crystal; case; functional; Ge-Ge distance (bond to the leaving group) [Å]; Ge-O distance (new bond) [Å]; angle between the new bond and the bond to the leaving group [degrees]
second intermediate in the aqueous cleavage of the Ge-Ge bond of GeH2-Ge on an edge of a ten-atom cage cut from germanium and capped with H, as on a (100) face (a cluster model of germanium) by water; "3 further explicit waters, in pure water, direct path with no adduct; at this point: with the bond broken and a new group on the center"; B3LYP-D4/C-PCM; 4.215; 1.908; 46